DFT results

Sr6ZrO8 in Fm-3m, cubic by HSE06 hybrid DFT -> lattice thermal conductivity along a at 600 K by the Boltzmann equation in HSE06 2.34 W/(m K), lattice thermal conductivity along b at 600 K by the Boltzmann equation in HSE06 2.34 W/(m K), lattice thermal conductivity along c at 600 K by the Boltzmann equation in HSE06 2.34 W/(m K), free path beyond which half of the heat is carried at 600 K by the Boltzmann equation in HSE06 17.0 nm, mean lattice thermal conductivity with one isotope of each element at 600 K by the Boltzmann equation in HSE06 2.34 W/(m K), share of the heat-carrying phonons' scattering that is by four-phonon collisions at 600 K by the Boltzmann equation in HSE06 11.9 %
MgCdZn2Te4 in I-4, tetragonal, temperature: 300 by r2SCAN meta-GGA -> lattice thermal conductivity along c at 300 K by the Boltzmann equation in r2SCAN 6.70 W/(m K)
Ta6W5Fe in Immm, orthorhombic by r2SCAN meta-GGA -> ratio of the second-greatest to the greatest of the three principal plasma energies 0.88, share of sunlight that a flat surface absorbs 35 %, transmittance of daylight through a film 10 nm thick 23.3 %, plasmonic quality −ε1/ε2 at 555 nm 0.03, reflectance at 555 nm 53 %, contrast of the reflectance between polarisations at 555 nm 1 points
γ-MoC by phonons alone in r2SCAN, at 300 K -> mean free path of electrons at 300 K in r2SCAN 22.5 nm